{"compound": "BaUTe4", "space_group": "C2/m", "system": "(100) surface, 18.4 Å film", "method": "PBEsol", "theoretical band gap [eV]": 0.00}
{"compound": "Zr4PtSi", "space_group": "P4/mcc", "method": "HSE12", "theoretical band gap [eV]": 0.00}
{"compound": "CoTaTe2", "space_group": "P2_1/c", "system": "atomically thin sheet, thickness of 2 layers", "method": "HSE06+D3(BJ)", "theoretical band gap [eV]": 0.00}
{"compound": "Ba2Br2HgO2 (010) surface", "space_group": "C2/m", "system": "4.2 Å thick layer", "method": "HISS+SOC", "theoretical band gap [eV]": 5.44}